First-principles data

| Formula | Symmetry | System | Theory | Result |
|---|---|---|---|---|
| Pt₈Ag | I4/mmm, no. 139 | (100) facet, 20.2 Å thin film | HLE17 | density of states within about 0.2 eV of the Fermi level 1.285 states/eV per atom |
| Hf3TiSe4Te4 | P3m1 | neutral Ti-on-Te antisite (site 2 of 4), 36-atom cell, from the pure elements | rVV10 | formation energy 3.0 eV |